Simulation summary

tetragonal Mg$_4$PtCu (I422), compare: mixture | LDA against the same mixture relaxed again | formation energy with respect to competing phases (LDA) 18 meV/atom
monoclinic La$_3$Ge$_2$Si$_2$ (C2/m), compare: mixture | LDA against the same mixture relaxed again | formation energy with respect to competing phases (LDA) -6 meV/atom
monoclinic ZrSi$_2$O$_6$ (C2/c), compare: mixture | LDA against the same mixture relaxed again | formation energy with respect to competing phases (LDA) 76 meV/atom
cubic PtSbS (P2$_1$3), compare: mixture | LDA against the same mixture relaxed again | formation energy with respect to competing phases (LDA) 16 meV/atom
chalcopyrite BeGeP$_2$, compare: mixture | LDA against the same mixture relaxed again | formation energy with respect to competing phases (LDA) -25 meV/atom
TiCo5 (Cmmm), compare: mixture | LDA against the same mixture relaxed again | formation energy with respect to competing phases (LDA) -52 meV/atom
zirconium sulfocarbide MAX phase, compare: mixture | LDA against the same mixture relaxed again | formation energy with respect to competing phases (LDA) -62 meV/atom
tetragonal HfCo$_2$B$_2$ (I4/mmm), compare: mixture | LDA against the same mixture relaxed again | formation energy with respect to competing phases (LDA) -127 meV/atom
Ni$_3$In$_2$Se$_2$ shandite, compare: mixture | LDA against the same mixture relaxed again | formation energy with respect to competing phases (LDA) -94 meV/atom
hexagonal Ag$_6$ZnAl (P$\bar{6}$m2), compare: mixture | LDA against the same mixture relaxed again | formation energy with respect to competing phases (LDA) 23 meV/atom
orthorhombic tungsten hemicarbide, compare: mixture | LDA against the same mixture relaxed again | formation energy with respect to competing phases (LDA) 65 meV/atom
hexagonal Ta$_4$AlC$_3$ (P6$_3$/mmc), compare: mixture | LDA against the same mixture relaxed again | formation energy with respect to competing phases (LDA) 1 meV/atom